Simulation summary

BaNi2Sn2 (P4/nmm) by r²SCAN -> plasma frequency 3.84 eV, rms Fermi velocity 4.41 ×10⁵ m/s, resistivity times mean free path 15.6 ×10⁻¹⁶ Ω m², lowest plasma frequency 2.76 eV, highest plasma frequency 4.27 eV, resistivity times mean free path along best axis 12.3 ×10⁻¹⁶ Ω m²
Mg2PdPt (Fm-3m) by r²SCAN -> volume 15.6 Å³/atom
Pd15Sn4Te (P4/mmm) by r²SCAN -> electrons per atom (filled shells, Te 5s) 1.8, band centre from the Fermi level (filled shells, Te 5s) -12.37 eV, electrons per atom (filled shells, Te 5p) 3.8, band centre from the Fermi level (filled shells, Te 5p) -5.31 eV
Sc3RuGa3Ge2 (P-62m) by r²SCAN (remark: metallic, and in good metals electrons carry most of the heat) -> electronic thermal conductivity by Wiedemann Franz at 300 K 14 W/(m K), bulk over shear modulus 1.59, longitudinal sound speed 5.64 km/s, transverse sound speed 3.30 km/s, mean sound speed 3.66 km/s, Debye temperature 421 K, minimum lattice thermal conductivity 1.0 W/(m K)
Hf6FeZn2 (P-62m) by r²SCAN -> nearest neighbours (Hf–Fe) 2.56 Å, nearest neighbours (Hf–Zn) 2.90 Å
AgSc(SeO3)2 (Pnma) by r²SCAN -> electron effective mass 2.30 m_e
Re3Se4Cl (P-1) by r²SCAN+rVV10 -> electron effective mass 1.80 m_e
Ga2SeS2 (Imm2) by r²SCAN -> electrons per atom (filled shells, Ga 4s) 1.0, band centre from the valence band top (filled shells, Ga 4s) -8.51 eV, electrons per atom (filled shells, Ga 4p) 1.7, electrons per atom (filled shells, Se 4p) 4.5, band centre from the valence band top (filled shells, Se 4p) -2.65 eV, electrons per atom (filled shells, S 3p) 4.5
In2GaAs3 (I-4m2) by r²SCAN+rVV10 -> mean Bader basin volume (In) 22.9 Å³, mean Bader basin volume (Ga) 17.4 Å³, mean Bader basin volume (As) 31.3 Å³
Sc5Rh6Al (Immm) by r²SCAN -> elastic constant (C44) 65.1 GPa, elastic constant (C55) 82.0 GPa, elastic constant (C66) 63.9 GPa
Zr6WRh5 (Immm) by r²SCAN -> volume 17.8 Å³/atom
Mn15SnO24 (R-3) by r²SCAN+U -> formation energy -2.01 eV/atom